{"compound": "ordered Zn0.8Hg0.2S", "space_group": "I-4m2", "method": "Stillinger-Weber (force field)", "bulk elastic modulus [GPa]": 75}
{"compound": "InGaAlP3", "space_group": "P3m1", "method": "PET-MAD-S 1.6+D3(BJ) (machine-learned potential)", "bulk elastic modulus [GPa]": 76}
{"compound": "2H-Si0.5Ge0.5", "method": "GFN1-xTB (tight binding)", "bulk elastic modulus [GPa]": 76}
{"compound": "TiNbCo4", "space_group": "R-3m", "method": "PET-OMat-S (machine-learned potential)", "bulk elastic modulus [GPa]": 194}